First-principles data

MACE-MPA-0+D3(BJ) (machine-learned potential) predicts that tetragonal AlTlCu2S4 (space group I-4) has a shear modulus (Hill average) of 23.16 GPa, a Young's modulus (Hill average) of 63.10 GPa, an elastic constant C11 of 92.77 GPa, an elastic constant C12 of 65.25 GPa, an elastic constant C13 of 68.34 GPa and an elastic constant C33 of 97.06 GPa.
HSE06 gives oxygen-site selenium (site 3 of 4) in triclinic Bi5Fe2O12 (space group P-1) (1 in 24) (remark: not the ground state; doubtful: the cells may differ in a second way, such as a distortion that only some of them made, so their differences needn't come from the stated change) a density of states within about 0.4 eV of the Fermi level of 0.020 states/eV per atom and a largest spin moment on one atom of 3.394 μB.
LDA predicts that a (100) surface slab of Al3Ag5 (about 9 Å thick ({103} on the underlying tetragonal axes), with Cu for the outermost Ag) has a work function of 4.51 eV.
sX-LDA gives the (11-20) trigonal Ga2SrSi2 surface (space group P-3m1) (4.2 Å film) a calculated band gap of 0.65 eV.
r²SCAN gives P substituting for N (next to 2 Ge and 2 Si) in SnGe2Si3N8 (space group Imm2) (1 in 16) a substitution energy of 3.62 eV.
TASK predicts that the (110) rock-salt strontium sulphide surface (space group Fm-3m) (6.3 Å film) has an electron affinity of 0.53 eV.
MS-PBEl gives neutral antisite magnesium on the palladium sublattice in hexagonal PdMg3 (space group P63cm) (24-atom cell) a density of states within about 0.4 eV of the Fermi level of 0.394 states/eV per atom.
PBEsol gives indium-site silicon in orthorhombic InZnCa (space group Pnma) (1 in 8) a substitution energy of 0.07 eV.